First-principles data

According to r2SCAN+rVV10, rutile TiO2 with 2 Ga for Ti and 1 O vacancy in 8 formula units (lowest arrangement found, (110) film clamped to the lattice of RuO2, space group P1, the ideal rutile cell's axes a ≤ b) (remark: not checked against measurements; for one orientation of the dopants) has a length of lattice vector a of 4.485 Å, a b of 4.497 Å, a c of 3.106 Å, a cell volume divided by the number of formula units of 31.30 Å3 and a maximum deviation of the cell angles from 90° of 2.4 degrees.

At the LAK on r2SCAN geometries level, a Ga atom (bonded to 4 O; 2.61 Å from the defect) at interstitial H (charge -1; as a hydroxyl; nearest metals Ga at 2.4 Å, Zn at 2.5 Å, Ga at 2.6 Å, Zn at 2.6 Å and Zn at 3.0 Å) in low-density non-crystalline InGaZnO₄ (mass density 5.24 g/cm³) (remark: such values missed their lab check; a learned potential made the glass; metals trap two of the electrons, and in HSE06 such forms are almost never as stable as charge +1; includes a lasting rearrangement of the glass) shows a nuclear quadrupole coupling constant C_Q of ⁷¹Ga of 19.6 MHz.

According to r2SCAN, O-vacancy defect near the interface of an amorphous HfO₂ film on amorphous InGaZn₄O₇ (0.6 Å into the amorphous InGaZn4O7 from interface 1, total charge 0, reaction: the O vacancy + H2 → 2 H on its cations) (remark: one path at one site in one model; the H2 is bound to the site; not checked against measurements) has an apparent activation energy relative to the separated neutral site and gas-phase H₂ of 1.21 eV.

At the r2SCAN+rVV10 level, the ethanethiol/Pd(111) adsorption system with a bare substrate surface (coverage 0.95 per nm², intact) shows a Bader charge on the adsorbate (net, positive for electron loss) of 0.18 e and a work function shift upon adsorption of -1.12 eV.

According to rev-vdW-DF2, SiH2OC(CF3)(CHC(CF3)(O)) adsorbed on Ru(0001) has a d_min(O–Ru), adsorbate O to surface Ru of 2.03 Å, a d_min(C–Ru), adsorbate C to surface Ru of 2.16 Å, a d_min(H–Ru), adsorbate H to surface Ru of 1.70 Å, a d_min(Si–Ru), adsorbate Si to surface Ru of 2.37 Å, a longest O–C bond in the adsorbed species of 1.40 Å and a longest C-C bond length in the adsorbate of 1.53 Å.

At the transition-state theory on rev-vdW-DF2//r2SCAN+rVV10 level, the reaction O-BCl2* + H → O-BCl* + HCl (ligand's removal by a hydrogen atom; following O-H* + BCl3 → O-BCl2* + HCl; the grafted B is bonded to one O of the surface) on silanol-terminated SiO₂(101) in the α-cristobalite structure, α_OH = 4.9 OH/nm² (single silanols only) (1.63 nm² cell) (remark: not checked against measurements) shows a common logarithm of the barrier-crossing frequency per free site, in s⁻¹, from the gas at 1 Torr and 100 °C of -3.7, a common logarithm of the barrier-crossing frequency per free site, in s⁻¹, from the gas at 1 Torr and 200 °C of -1.8, a common logarithm of the barrier-crossing frequency per free site, in s⁻¹, from the gas at 1 Torr and 300 °C of -0.5 and a common logarithm of the barrier-crossing frequency per free site, in s⁻¹, from the gas at 1 Torr and 400 °C of 0.4.

At the r2SCAN level, an O atom (neighbours Zn at 1.98 Å (which has 5 O), Zn at 1.99 Å (5 O), Zn at 2.00 Å (5 O), In at 2.12 Å (5 O)) in amorphous multicomponent oxide with In, Ga and Zn cations in a mole ratio of 5:1:6 (defect-free, quenched sample 4) (remark: not checked against measurements; a learned potential made the glass) shows a ΔE_B(O 1s, initial state) with respect to the pristine-film O average of 0.04 eV.

At the PBE0-D3(BJ)/SMD//B3LYP-D4 level, the aqueous cleavage of the Si-Si bond of Si(OH)3-SiH2BH3⁻ (a cluster model of boron-doped silicon) by HF (3 further explicit waters, etchant at 1 mol/L, associative path) (remark: this method missed its lab check; the change with temperature is unreliable) shows a log10 of the pseudo-first-order Eyring rate constant per bond in s⁻¹ at 80 °C and 1 mol/L etchant of -13.5.

At the ωB97X-D3(BJ) level, gaseous Rh(NH3)⁻ (triplet, anion of: amminerhodium) (remark: more diffuse functions might bind the anion more; the ion is at best metastable) shows an E_ZPE of 0.991 eV, a lowest harmonic vibrational wavenumber of 308 cm-1 and a maximum harmonic vibrational wavenumber of 3580 cm-1.

According to PW6B95-D3(BJ)//ωB97X-D3(BJ), the gas-phase reaction CoCp(CO) + Si(OH)(OSiH3)3 → CoH(OSi(OSiH3)3)Cp(CO) (second reactant: a molecular model of a lone silanol; surface modeled: silica) (remark: not checked against measurements) has an enthalpy barrier at 298 K with respect to the free reactants on the singlet potential energy surface of 84.0 kJ/mol.

At the HSE06 on r2SCAN geometries level, an O atom (bonded to 1 In, 2 Ga and 1 Zn; 3.35 Å from the defect) at an O vacancy (charge 0; the missing O was bonded to 1 In, 2 Ga and 1 Zn; nearest metals Ga at 1.6 Å, In at 1.7 Å, Ga at 2.1 Å, Zn at 2.5 Å and Zn at 3.6 Å) in amorphous multicomponent oxide with In, Ga and Zn cations in a mole ratio of 1:2:1 (remark: such values missed their lab check; a learned potential made the glass; the sign means little, as η is near 1) shows a ¹⁷O quadrupole coupling constant (C_Q) of -1.98 MHz.

According to r2SCAN with HSE06 band edges + a hydrogenic model with r2SCAN's band mass, Zr substituting for Sr in cubic strontium titanium trioxide (in the growth that favours it most, with chemical potentials relative to the elements of -1.88 eV for Zr and -2.26 eV for Sr) (remark: not checked against measurements) has a formation energy E_f of the defect with charge +1 for a Fermi level at the top of the valence band of -2.08 eV and a formation energy E_f of the defect with charge 0 for a Fermi level at the top of the valence band of 1.25 eV.

According to r2SCAN-D4//ωB97X-D3(BJ), the gas-phase dissociation RuFCl2 → RuFCl + Cl (remark: not checked against measurements) has a bond dissociation energy D_0 of 2.80 eV.

According to r2SCAN+rVV10, the band of the bend of SiH bonded to three Si (2 modes per cell) at the reacting site after the step H2O(g) → OH* + H* (at the two atoms of one dimer (bare Si and bare Si)) on clean 2×1-reconstructed Si(001) surface (2.4 nm² cell) (remark: the product may have lower forms) has an intensity-weighted mean harmonic frequency of 617 cm-1 and a harmonic freq. (deuterated, H → D) of 456 cm-1.

At the r2SCAN level, a self-supporting film (orientation (100), thickness 0.66 nm) of columbium (space group Im-3m) (4 atomic layers, 300 K, current along [001]) (remark: not checked against measurements; magnetic here, unlike the bulk, perhaps spuriously; functionals differ widely on its moments) shows a ballistic conductance per width G/W at -0.2 eV relative to the Fermi level of 10.2 G₀/nm, a ballistic conductance per width G/W at -0.1 eV relative to the Fermi level of 9.38 G₀/nm, a ballistic conductance per width G/W at +0.1 eV relative to the Fermi level of 8.70 G₀/nm and a ballistic conductance per width G/W at +0.2 eV relative to the Fermi level of 8.74 G₀/nm.

According to r2SCAN+rVV10, a fully strained (unrelaxed in-plane) epitaxial Ti layer on Ag(100) (remark: this method missed its lab check on wetting) has a layer 1 addition energy per atom, relative to the equilibrium bulk metal (negative: wets) of 0.68 eV, a differential formation energy per atom of monolayer 2 (reference: unstrained bulk metal) of -0.49 eV, a differential formation energy per atom of monolayer 3 (reference: unstrained bulk metal) of 0.18 eV, an areal energy cost of depositing the first monolayer from the bulk metal (negative if favorable) of 1.31 J/m², a −E_ads per atom for the first monolayer, relative to free atoms (positive = bound) of 4.20 eV and an energy per atom for the first ML to go subsurface, under the outermost substrate layer of -0.58 eV.

According to rev-vdW-DF2 on r2SCAN+rVV10 geometries, one Pb atom on suspended single-layer 1H-WS₂ with a vacancy cluster of one W plus three nearest-neighbour S atoms, cut from the top face (remark: the same calculation in r2SCAN+rVV10 missed its lab check) has a maximum binding energy over all sites, relative to the free atom (positive = bound) of 3.25 eV, an energy at the penetration transition state, referenced to the free atom of -1.43 eV, a most favourable site energy, adatom on the perfect sheet taken as zero of -2.26 eV and a transition-state energy for passing through the sheet, relative to an adatom on the pristine sheet of -0.43 eV.

At the HSE06//r2SCAN+rVV10 level, the removal of one surface atom as MoO3(g) on monolayer MoS₂ with 5.7 S per nm² replaced by O (1.40 nm² cell) (remark: not checked against measurements; an upper bound) shows an E_removal (easiest site found, any ligands from the surface) of 11.54 eV.

According to r2SCAN, a Ga atom (bonded to 5 O; 3.98 Å from the defect) at interstitial H (charge -1; as a hydroxyl; nearest metals Ga at 2.4 Å, Ga at 2.4 Å, Zn at 2.9 Å, Ga at 2.9 Å and Ga at 3.3 Å) in amorphous Ga-Zn-O with Ga:Zn = 5:1 (remark: not checked against measurements; a learned potential made the glass; metals trap two of the electrons, and in HSE06 such forms are almost never as stable as charge +1; without the cell's charged background, about 0.2 eV higher per unit of positive charge; with the core hole its sign may differ) has a ΔE_B(Ga 1s, initial state) with respect to the pristine-film Ga average of -0.27 eV and a ΔE_B(Ga 1s, initial state) with respect to the same site in the defect-free cell of -0.03 eV.

At the ωB97X-D3(BJ) level, gaseous MoO2I2⁺ (doublet, cation of: diiododioxomolybdenum) shows an E_ZPE of 0.222 eV, a lowest harmonic vibrational wavenumber of 70 cm-1 and a maximum harmonic vibrational wavenumber of 1130 cm-1.

At the PBEsol on HSE06 geometries level, Cu substituting for Ti in anatase titanium(IV) oxide (charge 0, spin 3/2, about C2v symmetry, nucleus: Cu with 6 O at 1.96 to 2.02 Å, part of the defect and with the most spin) (remark: transition-metal guests' couplings missed their lab check; a lower, rearranged state exists; much of the isotropic part may be the PAW potential's error; the orbital term is left out, and may be large) shows an isotropic ⁶³Cu HFCC of -125 MHz.

At the r2SCAN+rVV10 level, initially bare diamond(100), with symmetric dimers (2×1), after adsorbing 4.0 H per nm² (1.01 nm² cell) (remark: r2SCAN+rVV10's magnetism here may be an artefact) shows a mean net atomic charge (Bader) of added H with 1 C neighbours of 0.03 e and an average H-C distance for added H with 1 bonded C neighbors of 1.090 Å.

At the B2GP-PLYP-D3(BJ)//ωB97X-D3(BJ) level, the gas-phase dissociative electron attachment e⁻ + SnMe3(OSiMe3) → SnMe2(OSiMe3) + CH3⁻ (remark: not checked against measurements) shows a thermochemical threshold E_th(0 K) of 2.95 eV.

At the ωB97M-V//ωB97X-D3(BJ) level, the gas-phase dissociative electron attachment e⁻ + Ti(iPr)(OMe)3 → Ti(OMe)3⁻ + iPr (remark: not checked against measurements) shows a thermochemical threshold E_th(0 K) of 1.95 eV.

According to CCSD(T)//ωB97X-D3(BJ), electron ionization of gaseous AuCl(PH₃) with neutral loss of AuCl to leave PH₃⁺ and 2 free electrons (remark: not checked against measurements) has a thermochemical threshold E_th(0 K) of 12.22 eV.

At the rev-vdW-DF2 level, N* on Mo(110) with 16.9 pre-adsorbed Si* per nm² (1.12 nm² cell) (remark: this method missed its lab check on clean surfaces) shows an E_form using NH₃ gas and H₂ gas as references of 0.01 eV and a change in E_ads with respect to the pristine surface (positive = less strongly bound) of 0.96 eV.

According to r2SCAN, a Zn atom (neighbours O at 1.93, 1.94, 1.95 and 2.09 Å; nearest metal Zn at 2.68 Å; 3.91 Å from the defect) at interstitial H (charge +1; as a hydroxyl; nearest metals Zn at 2.4 Å, Zn at 2.5 Å, Zn at 2.6 Å, Zn at 2.6 Å and Zn at 2.7 Å) in amorphous In-Zn oxide (In:Zn = 1:5) (remark: not checked against measurements; a learned potential made the glass; includes a lasting rearrangement of the glass; without the cell's charged background, about 0.2 eV higher per unit of positive charge; with the core hole its sign may differ) has a ΔE_B(Zn 1s, initial state) with respect to the pristine-film Zn average of -0.09 eV and a ΔE_B(Zn 1s, initial state) with respect to the same site in the defect-free cell of 0.22 eV.

According to transition-state theory on r2SCAN+rVV10, the reaction Si-N + NH3 → Si-NH2 + H-N of one molecule with one Si-N bond in hydrogenated silicon-rich silicon nitride (SRN, a-SiN:H, H atomic fraction 13%) represented by Si₅₂N₅₆H₁₆ (at one 1.78 Å bond picked for a low transition state, with the attacked Si bonded to 3 N and 1 Si, and the leaving N to 3 Si at angles of 103° and 113° to the bond) (remark: not checked against measurements; the glass is a bond-switching model; no tunnelling or back reaction) has a log10 of the attempt frequency in s⁻¹ at 25 °C, including the zero-point energy factor of 15.4, a log10 rate coefficient (s⁻¹, molecule already at the bond, 400 °C) of 7.0, a log10(r/s⁻¹) for the per-bond rate r at 400 °C and an equilibrium gas pressure of 1 bar of 5.0, a log10 of the attempt frequency in s⁻¹ at 400 °C, including the zero-point energy factor of 14.1, a log10 rate coefficient (s⁻¹, molecule already at the bond, 900 °C) of 9.7 and a log10(r/s⁻¹) for the per-bond rate r at 900 °C and an equilibrium gas pressure of 1 bar of 5.2.

According to r2SCAN+rVV10, (2,4-dimethylpentadienyl)(ethylcyclopentadienyl)ruthenium adsorbed on AlN(0001), with NH2 on three in four of the top Al atoms and NH3 on the rest (1.00 nm² cell) (remark: crowded by its periodic images; the polar slab has an unscreened field) has a shortest adsorbate–surface H–N distance (H of the adsorbate, N of the surface) of 2.44 Å and a Bader charge of the adsorbate of -0.01 e.

According to RPBE//rev-vdW-DF2, CHNH adsorbed on Mo/N-terminated β-Mo2N(001) (remark: the same calculation in rev-vdW-DF2 missed its lab check) has a formation energy taking CH₄(g), NH₃(g) and H₂(g) as reference states of 1.30 eV.

At the ωB97M-V//ωB97X-D3(BJ) level, the gas-phase dissociative ionization e⁻ + IrCp(CO)(N2) → IrCp(N2) + CO⁺ + 2 e⁻ (remark: not checked against measurements) shows a thermochemical threshold E_th(0 K) of 16.87 eV.

According to ωB97M-V//r2SCAN+rVV10, dimethylbis(methylcyclopentadienyl)hafnium adsorbed on amorphous Al₂O₃ with 7.2 OH per 100 Å² of surface (2.22 nm² cell) (remark: not checked against measurements; includes a surface proton's move; one patch of a glass that a learned potential made; the slab has a lower form) has a molecular E_ads, negative for exothermic adsorption of -1.13 eV.